[HSEsol] Ta3Zn [Pm-3n]: density of electronic states g(E) within roughly 0.2 eV on either side of the Fermi level = 0.800 states/eV per atom
[hybrid DFT (HSE06)] omega-Zr [P6/mmm]: density of electronic states g(E) within roughly 0.2 eV on either side of the Fermi level = 0.616 states/eV per atom, mean Fermi speed = 3.651 10⁵ m/s
[r²SCAN+SOC] Sc2GaC MAX phase: density of electronic states g(E) within roughly 0.2 eV on either side of the Fermi level = 0.572 states/eV per atom
[optPBE-vdW] La2SbSe [P4/mmm]: density of electronic states g(E) within roughly 0.2 eV on either side of the Fermi level = 0.497 states/eV per atom, mean Fermi speed = 5.409 10⁵ m/s, Drude plasma energy ħω_p averaged over directions = 3.552 eV, Drude ħω_p (ab-plane component) = 3.490 eV, intraband plasma energy for polarisation parallel to the c axis = 3.674 eV, orientation-averaged ρλ product = 22.56 10⁻¹⁶ Ω m²
[SG4] In2Sb [C2/m]: density of electronic states g(E) within roughly 0.2 eV on either side of the Fermi level = 0.499 states/eV per atom
[DFT-PBEsol] YbNi2Si2 [I4/mmm], +1.5% biaxial strain in the (100) plane (remark: doubtful: two programs disagree under PBEsol): density of electronic states g(E) within roughly 0.2 eV on either side of the Fermi level = 1.392 states/eV per atom
[MS-PBEl] ZrIn3 [I4/mmm]: density of electronic states g(E) within roughly 0.2 eV on either side of the Fermi level = 0.345 states/eV per atom, mean Fermi speed = 6.587 10⁵ m/s
[hybrid DFT (HSE06)] TiNbMoCo [F-43m]: density of electronic states g(E) within roughly 0.2 eV on either side of the Fermi level = 0.419 states/eV per atom, degree of spin polarisation around EF = 1.24 %, polycrystalline shear modulus in the Voigt-Reuss-Hill approximation = 89.18 GPa, Hill-averaged Young's modulus = 229.4 GPa, c11 = 315.0 GPa, c12 = 110.3 GPa
[DFT-PBEsol] Ta4CSb2P [P-3m1]: density of electronic states g(E) within roughly 0.2 eV on either side of the Fermi level = 0.476 states/eV per atom, polycrystalline shear modulus in the Voigt-Reuss-Hill approximation = 74.95 GPa, Hill-averaged Young's modulus = 196.3 GPa, c11 = 245.6 GPa, c12 = 109.5 GPa, c13 = 145.7 GPa
[DFT (LDA)] IrIn6 [P4/mmm], (110) in-plane biaxial strain of -3%: density of electronic states g(E) within roughly 0.2 eV on either side of the Fermi level = 0.439 states/eV per atom
[DFT (r2SCAN)] Ru3Zn [P-6m2], -1% biaxial strain in the (10-10) plane: density of electronic states g(E) within roughly 0.2 eV on either side of the Fermi level = 0.564 states/eV per atom, mean Fermi speed = 5.185 10⁵ m/s, total energy per atom referenced to zero strain = 4.476 meV per atom, mean biaxial stress (tension positive) = -5.508 GPa
[BEEF-vdW] TaNbMo8 [Cmmm]: density of electronic states g(E) within roughly 0.2 eV on either side of the Fermi level = 0.506 states/eV per atom